DFT results

crystal  space group  case  theory  result
Zr4Co4Ge7  I4/mmm  (101) surface, ending in half a plane of Zr2Ge2 over 2 Co  r²SCAN  outward shift δz of outer Zr atoms with respect to mid-slab -0.16 Å; outward shift δz of outer Ge atoms with respect to mid-slab -0.03 Å
Ba4PdTaO8  Cmmm  (010) surface, ending in 2 O over 2 Ba  r²SCAN  outward shift δz of outer O atoms with respect to mid-slab -0.01 Å
Sc4AsS2  Cmcm  (001) surface, ending in half a plane of ScAs over Sc  r²SCAN  outward shift δz of outer Sc atoms with respect to mid-slab -0.06 Å; outward shift δz of outer As atoms with respect to mid-slab -0.38 Å
Al8Ge  I4/mmm  (100) surface, ending in half a plane of Al2Ge over 3 Al  r²SCAN  outward shift δz of outer Al atoms with respect to mid-slab -0.21 Å; outward shift δz of outer Ge atoms with respect to mid-slab -0.16 Å
ZnPt₃Ni₂  P4/mmm, No. 123  (100) surface, terminated by a half-occupied layer of Ni₂Zn, with 3 Pt beneath  r²SCAN  outward shift δz of outer Ni atoms with respect to mid-slab -0.27 Å; outward shift δz of outer Zn atoms with respect to mid-slab -0.13 Å
danburite (CaSi₂B₂O₈)  -  (101) surface, terminated by 2 O, with Ca beneath  r²SCAN  outward shift δz of outer O atoms with respect to mid-slab 0.02 Å
Zr₃Se  P4₂/n, No. 86  (001) surface, terminated by Se (out of ZrSe), with Zr (out of ZrSe) and Zr beneath  r²SCAN  outward shift δz of outer Se atoms with respect to mid-slab 0.00 Å
half-Heusler MgAuSn  F-43m  (110) surface, ending in MgAuSn over MgAuSn  r²SCAN  outward shift δz of outer Mg atoms with respect to mid-slab -0.16 Å; outward shift δz of outer Au atoms with respect to mid-slab -0.12 Å; outward shift δz of outer Sn atoms with respect to mid-slab 0.16 Å
YTiGe  I4/mmm  (103) surface, ending in half a plane of Ti over Ge  r²SCAN  outward shift δz of outer Ti atoms with respect to mid-slab -0.19 Å
omeiite (OsAs₂)  -  (010) surface, As-terminated, with Os beneath  r²SCAN  outward shift δz of outer As atoms with respect to mid-slab 0.08 Å
ZnP₂  Pna2₁, No. 33  (110) surface, Zn-terminated, with ZnP₂ beneath  r²SCAN  outward shift δz of outer Zn atoms with respect to mid-slab -0.84 Å
HoNaSe₂  R3̄m, No. 166  (101̄1) surface, terminated by a half-occupied layer of Na, with Se beneath  r²SCAN+rVV10  outward shift δz of outer Na atoms with respect to mid-slab -0.22 Å
Li2BaSi  Pmmn  (001) surface, ending in Ba over Si  r²SCAN  outward shift δz of outer Ba atoms with respect to mid-slab -0.51 Å
Ba3InSe4Cl  I4/mcm  (112) surface, ending in half a plane of In2Cl2 over Se  r²SCAN+rVV10  outward shift δz of outer Cl atoms with respect to mid-slab -0.35 Å; outward shift δz of outer In atoms with respect to mid-slab -0.74 Å
ScSe₅  Cmcm, No. 63  (021) surface, Se-terminated, with Se, Sc, Se and Se beneath  r²SCAN+rVV10  outward shift δz of outer Se atoms with respect to mid-slab 0.10 Å
ZnY₂BaO₅  Pnma, No. 62  (011) surface, Zn-terminated, with O beneath  r²SCAN  outward shift δz of outer Zn atoms with respect to mid-slab -0.40 Å